Calculated properties

Fe2CoNi4 [R3m], (11-20) surface, 4.9 Å film by PBEsol -> surface energy 2.73 J/m2
YSiTe3 [P-31m], chlorine incorporated on the tellurium sublattice, 1 in 18 by r2SCAN+D3(BJ) -> lattice constant a 7.250 Å, lattice constant c 7.237 Å, mean distance from the doped site to its nearest neighbour 2.671 Å, change in volume per atom -1.228 %
Be3Nb [R-3m], neutral vacancy on the beryllium sublattice (site 3 of 3), 48-atom cell, Nb-rich by r2SCAN-L (remark: doubtful: it includes the strain energy of another functional's geometry) -> formation energy 2.31 eV
Sr4Mg3Al (110) surface [P4/mmm], 5.7 Å film by PBEsol -> surface energy 0.53 J/m2
SrY3In2 [Pmc21] by PBEsol -> formation energy -0.37 eV/atom
Mg2ScSn3 [Cmmm], (010) surface, 7.1 Å film by PBEsol -> surface energy 0.55 J/m2
SrLaIr2Ge4 (010) surface [Amm2], 6.6 Å film by r2SCAN -> density of states within about 0.2 eV of the Fermi level 0.654 states/eV per atom
InGa3Al2P6 (100) surface [C2], 17.6 Å film by HSE06 -> calculated band gap 1.78 eV
SbSeS [Cm] by rVV10 -> formation energy -0.27 eV/atom
cubic Ca2Sn [Fm-3m] by BEEF-vdW -> calculated smallest direct gap 0.788 eV [observed: Ca2Sn (Pnma): band gap = 0.9 eV (298 K)]
Sr3LaTa2Fe2O12 [P1] by PBEsol (remark: doubtful: two programs disagree under PBEsol) -> density of states within about 0.4 eV of the Fermi level 0.269 states/eV per atom, spin polarisation near the Fermi level -98.87 %
Mn2FeSn (110) surface [F-43m], 8.4 Å film by PET-OMat-S (machine-learned potential) -> surface energy 1.32 J/m2
B2 FeSi (110) surface, 13.5 Å film by rMS-RPBEl -> density of states within about 0.2 eV of the Fermi level 0.289 states/eV per atom
LiYbPb (11-20) surface [P-6m2], 9.7 Å film by HSE06 -> calculated band gap 0.00 eV
Y3AlC3 [Pmma], Ga substituting for Al, 1 in 4 by MACE-MPA-0 (machine-learned potential) -> substitution energy -0.10 eV
MnSe [Pmm2], gallium incorporated on the manganese sublattice (7-fold site), 1 in 12 by PBEsol+DMFT -> largest lasting moment of a d shell in the paramagnet 4.780 μB, largest instantaneous moment of a d shell 4.803 μB